At the HSE06 level, BaHfB2O6 in No. 148 shows a calculated band gap of 6.59 eV.
According to HSE06, Bi2Pb2Ca3O12 in No. 1 has a calculated band gap of 1.61 eV.